PBE+U predicts that MgMnSe2 (P-4m2) has a volume of 27.0 Å³/atom.
DFT (PBE) gives monoclinic SnCSi2O8 (C2, no. 5) (at 6 GPa) a mean electron effective mass of 0.59 m_e.